First-principles data

formula & space group & system & theory & remark & result \\
\hline
RbAuSeS$_{2}$ & No. 15 & (100) slab, 12.1 Å slab & LDA & doubtful: the cells may differ in a second way, such as a distortion that only some of them made, so their differences needn't come from the stated change & calculated smallest direct gap 1.559 eV \\
Ta3NbP4 & Imm2 & (100) surface, 8.2 Å film & LDA & - & E$_{vac}$ − E$_{F}$ 4.20 eV \\
BeZn$_{4}$S$_{3}$Te$_{2}$ & No. 160 & (11$\bar{2}$0) slab, 5.9 Å slab & r2SCAN & - & surface energy per unit area 0.26 J m⁻² \\
dicobalt boride & No. 140 & (100) slab, 7.4 Å slab & r2SCAN & - & electronic DOS in a window of about ±0.2 eV centered on the Fermi energy 0.719 states/eV per atom; degree of spin polarisation around E$_{F}$ -70.39 %; largest local spin magnetic moment μ$_{spin}$ 1.749 μ_B \\